Simulation summary

crystal & space group & system & functional & remark & result \\
\hline
Ni3Al & Pm-3m & interstitial F, most stable site, F next to 1 Al and 3 Ni, F taken from HF with release of H2 & r2SCAN+rVV10 on rescaled r2SCAN geometries & not checked against measurements; run without spin, though r2SCAN would give the crystal moments & energy of solution ΔE_sol (ZPE not included) 3.55 eV; solution energy E_sol with r²SCAN ZPE 3.52 eV \\
Na atom dissolved interstitially in amorphous CaMgSi2O6 & - & q = +1 e, Fermi level in mid-gap, arithmetic mean over the global-minimum sites of the cells & r2SCAN+rVV10 on r2SCAN geometries & not checked against measurements; a learned potential made the glass & solution energy referenced to bulk Na -2.00 eV; dissolution energy with respect to a free Na atom -3.13 eV \\
tetragonal Ta4N3 & I4/mmm & Al atom occupying a N lattice site (AlN), ordered alloy, most stable of the symmetry-inequivalent sites & RPBE on r2SCAN geometries & not checked against measurements & solution energy of Al relative to bulk Al and N2 6.81 eV \\
compacted SiO2 glass & - & one NO molecule, energetically preferred site in one glass model, centered 2.51 Å from the nearest atom of the unperturbed network, closest approach N–O at 2.57 Å & r2SCAN on r2SCAN+rVV10 geometries & not checked against measurements; the glass is a bond-switching model; the search can miss sites where the gas takes an electron or reacts & ΔE_sol (free gas → dissolved state, negative if exothermic) 0.32 eV \\